According to DD-PBE0 on HSE06 geometries, Cd on Ga's site next to In on Ga's site in wurtzite GaN in P63mc (charge +1, spin 1, about C1 symmetry, nucleus: Ga with 4 N at 1.93 to 1.96 Å, 1.96 Å from the atom with the most spin) (remark: the isotropic part lacks core polarization) has an isotropic hf interaction constant a of ⁶⁹Ga of -41.7 MHz and a dipolar hyperfine coupling T(⁶⁹Ga) (A∥ = A_iso + 2T) of 1.24 MHz.